DFT results

CaSc2Pd9 (space group R-3m) | r2SCAN meta-GGA | ε2^inter(0.5 eV) 64 | ε2^inter(0.75 eV) 44 | ε2^inter(1 eV) 46 | ε2^inter(1.25 eV) 40 | ε2^inter(1.5 eV) 32 | ε2^inter(2 eV) 19
CsTiVF6 (space group Imma) | r2SCAN+U | Nv at room temperature 2.2e+20 cm^-3 | energy separation to the next valence band of the same spin 0.18 eV
BaHgMnCl4 (space group P2_1/m) | r2SCAN+U+rVV10 | atomic volume 29.7 A^3/atom
Chevrel-phase BaMo6S8 | HSE06 hybrid DFT | smallest eigenvalue of the electron effective-mass tensor 0.73 m0 | largest eigenvalue of the electron effective-mass tensor 0.98 m0 | electron DOS mass mde 1.9 m0 | conduction band effective density of states Nc at room temperature 6.5e+19 cm^-3 | effective mass of a hole (m*h) 1.3 m0 | mh* in the lightest direction 1.2 m0
K2BaCd2Te4 (space group C2/m) | r2SCAN + spin-orbit coupling | r2SCAN gap with SOC 1.52 eV
LiTiBr4 (space group P2/m) | HSE06 hybrid DFT | computed minimum direct band gap 2.80 eV
HfRuIn5 (space group P4/mmm), 99Ru Mössbauer spectrum | r2SCAN meta-GGA | ruthenium isomer shift referenced to metallic ruthenium -0.67 mm/s | Ru quadrupole coupling constant 0.17 mm/s | principal component of the electric field gradient at the ruthenium site 2.13 ×10²¹ V/m² | asymmetry parameter of the electric field gradient at Ru 0.00
Sr2NiPd3Ga4 (space group P-4m2) | r2SCAN meta-GGA | DOS at the Fermi level 0.50 per eV per atom
Sc2CoGaC (space group P4/mmm) | r2SCAN meta-GGA | lightness in the CIE L*a*b* color space 77 | a* (CIELAB colour) 1 | CIELAB yellow-blue coordinate b* 3 | colour coordinate C* (CIELAB) 4
LaCuAsO (space group P4/nmm) | r2SCAN meta-GGA | optical absorption per unit volume of a small spherical particle in water between 400 and 700 nm 5.6 μm²/μm³ | optical absorption per unit volume of a small spherical particle in water between 700 and 1350 nm 15 μm²/μm³
triclinic Mn4Al11 | r2SCAN meta-GGA | DOS at the Fermi level 0.30 per eV per atom
Fe3Ge4 (space group C2/m) | r2SCAN meta-GGA (remark: metallic, and in good metals electrons carry most of the heat) | ratio of bulk to shear moduli (K/G) 1.63 | longitudinal sound velocity vL 5.18 km s⁻¹ | shear wave velocity 3.01 km s⁻¹ | vm 3.34 km s⁻¹ | T_Debye 404 K | amorphous limit of the lattice thermal conductivity 1.0 W m-1 K-1
Cs2Li2NiF6 (space group C2/m) | HSE06 hybrid DFT | computed energy band gap 5.88 eV
Ba2Rh2SnSi (space group P4mm) | r2SCAN+rVV10 | ρλ along the worst axis 80.9 ×10⁻¹⁶ Ω m² | current spin polarisation P -17 %
Y2CrSbO7 (space group Imma) | r2SCAN+U shifted to the HSE06 gap | long-wavelength refractive index 1.98 | optical dielectric constant 3.92 | n(589 nm) 2.02 | Δn (long-wavelength limit) 0.042 | 589 nm birefringence 0.047 | Abbe number Vd 40
CmCrPo2O (space group C2/m) | r2SCAN meta-GGA | Cm 6d partial density of states at the Fermi level per eV per Cm atom 0.085 | Cm 5f partial density of states at the Fermi level per eV per Cm atom 0.056 | Fermi-level DOS projected onto Cr 3d orbitals (per eV per Cr atom) 0.43 | Fermi-level DOS projected onto Po 6p orbitals (per eV per Po atom) 0.37 | Fermi-level DOS projected onto O 2p orbitals (per eV per O atom) 0.022
BaMg9Ga2 (space group I4_1/amd) | r2SCAN meta-GGA | ε2^inter(3 eV) 7.7 | ε2^inter(5 eV) 1.8
Ni5Pt7 (space group Pm) | r2SCAN meta-GGA | Fermi-level DOS projected onto Ni 3d orbitals (per eV per Ni atom) 0.74 | Fermi-level DOS projected onto Pt 5d orbitals (per eV per Pt atom) 0.69
SrSbS2F (space group P-1) | r2SCAN + spin-orbit coupling | VB spin splitting 0.00 meV | k-linear spin-splitting coefficient of the valence band 0.00 eV Å | conduction band spin-splitting energy 0.00 meV | spin-splitting coefficient α for conduction electrons 0.00 eV Å
VP2O7 (space group P2_1/c) | r2SCAN+U | V 3d orbital occupancy per atom 2.9 | VBM-referenced center of mass of the occupied V 3d partial DOS -3.69 eV | P 3p orbital occupancy per atom 1.1 | VBM-referenced center of mass of the occupied P 3p partial DOS -6.31 eV | O 2p orbital occupancy per atom 5.0 | VBM-referenced center of mass of the occupied O 2p partial DOS -3.91 eV
YMoN3 (space group Pmc2_1) | r2SCAN meta-GGA | a-axis electron effective mass 1.1 m0 | electron effective mass along the c axis 1.3 m0 | b-axis electron effective mass 1.4 m0
LaFeCoGe2 (space group I-4m2) | r2SCAN meta-GGA | plasma frequency 1.54 eV | RMS Fermi velocity 1.81 ×10⁵ m/s | resistivity–mean free path product (ρλ) 42.8 ×10⁻¹⁶ Ω m² | smallest intraband plasma frequency 1.26 eV | maximum plasma frequency 1.99 eV | product of resistivity and electron mean free path along the most favourable axis 29.4 ×10⁻¹⁶ Ω m²
LaHBrF (space group R-3m) | HSE06 hybrid DFT | computed energy band gap 5.20 eV
ZnBiP14 (space group Pnma) | r2SCAN meta-GGA | mean atoms-in-molecules (AIM) basin volume for Zn 15.5 Å^3 | mean atoms-in-molecules (AIM) basin volume for Bi 29.0 Å^3 | mean atoms-in-molecules (AIM) basin volume for P 21.1 Å^3
K2Ga2Sn (space group I4/mmm) | r2SCAN meta-GGA | ε2^inter(0.5 eV) 27 | ε2^inter(0.75 eV) 20 | ε2^inter(1 eV) 16 | ε2^inter(1.25 eV) 7.4 | ε2^inter(1.5 eV) 7.8 | ε2^inter(2 eV) 21
Sr3Ga2Al3 (space group P63/mmc) | r2SCAN meta-GGA | E_f -0.43 eV per atom
K3Y3USe8 (space group R-3m) | r2SCAN+rVV10 shifted to the HSE06 gap | computed blueshift of the absorption onset from the bandgap 0.09 eV | direct-transition absorption onset at α = 10 × 10⁴ cm⁻¹ 4.42 eV | α_direct at λ = 589 nm 0.00 per μm | ideal solar cell efficiency for a 0.5 μm thick absorber with direct absorption only 5.2 %
CaYPdZn (space group Amm2) | r2SCAN meta-GGA | mean Bader effective charge QB of Ca 1.32 e | mean Bader effective charge QB of Y 1.55 e | mean Bader effective charge QB of Pd -1.80 e | mean Bader effective charge QB of Zn -1.07 e
InW3Te3 (space group P6_3/m) | r2SCAN+rVV10 | Fermi-level DOS projected onto In 5s orbitals (per eV per In atom) 0.001 | Fermi-level DOS projected onto In 5p orbitals (per eV per In atom) 0.047 | Fermi-level DOS projected onto W 5d orbitals (per eV per W atom) 0.11 | Fermi-level DOS projected onto Te 5s orbitals (per eV per Te atom) 0.002 | Fermi-level DOS projected onto Te 5p orbitals (per eV per Te atom) 0.019
Pd6Ag5Ga (space group Immm) | r2SCAN meta-GGA | mean imaginary part of the interband dielectric function from 800 to 2500 nm 27
Ba20PtRu11O48 (space group Pm) | r2SCAN meta-GGA | computed minimum direct band gap 0.64 eV | computed SOC-corrected band gap 0.63 eV
InAlWO6 (space group P-31c) | r2SCAN meta-GGA | electron DOS mass mde 1.8 m0 | conduction band effective density of states Nc at room temperature 5.9e+19 cm^-3 | ΔE to next CB 0.50 eV | effective mass of a hole (m*h) 2.5 m0 | mdh* 8.6 m0 | Nv at room temperature 6.3e+20 cm^-3